Compound & Symmetry & System & Functional & Work function [eV] \\
\hline
intermetallic YHf2Rh3(101) surface & P4/mmm, tetragonal & 9.2 Å film & DFT (LDA) & 3.91 \\
HgBi2 & P-3m1 & (10-10) surface, 7.8 Å film & HISS+SOC & 4.15 \\
vanadium gold sulfide (V2AuS4) & Imm2, orthorhombic & (110) face, 9.2 Å film & r2SCAN+SOC & 4.84 \\
copper phosphide (Cu2P) & P4/nmm, tetragonal & (100) face, 10.9 Å film & DFT (PBEsol) & 5.01 \\
intermetallic Ir5Rh4(100) surface & I4/mmm, tetragonal & 4.0 Å film & DFT (PBEsol) & 4.69 \\
intermetallic SrPd4Bi2 & - & thin film exposing the (001) face, about 11 Å thick (on the ordered crystal's own axes), with Sn for the outermost Bi & DFT (LDA) & 4.00 \\
intermetallic In2Sn5(100) surface & Immm, orthorhombic & 8.4 Å film & HSEsol & 4.11 \\
platinum palladium germanide (Pt2PdGe4) & R-3m, rhombohedral & (11-20) face, 7.9 Å film & hybrid DFT (HSE06) & 4.74 \\
niobium tungsten tin sulfide (NbWSnS6) & - & S-site Se (Se_S) (next to 2 Nb and 1 W) in a sheet, 1 in 30 & r2SCAN+SOC & 5.90 \\
Sc5GeSe5(100) surface & C2/m, monoclinic & 17.1 Å film & HSE03 & 3.62 \\
intermetallic MgAuZn2(100) surface & I-4m2, tetragonal & 12.2 Å film & r2SCAN+SOC & 4.20 \\
intermetallic Ru3Ni(11-20) surface & P-6m2, hexagonal & 8.0 Å film & EV93 & 3.84 \\
intermetallic SrZnGa2(001) surface & Cmcm, orthorhombic & 10.1 Å film & BEEF-vdW & 4.07 \\
BaAgCrTe3 & P21/m & (010) surface, 8.5 Å film & DFT (r2SCAN) & 4.11 \\
intermetallic Ru3Ir2NiAl2 & - & thin film exposing the (110) face, about 8 Å thick (on the ordered crystal's own axes), with Ga for the outermost Al & DFT (r2SCAN) & 5.05 \\
vanadium selenide (VSe5) & Cmcm, orthorhombic & ultrathin sheet, 1 layer & r2SCAN+D3(BJ) & 4.51 \\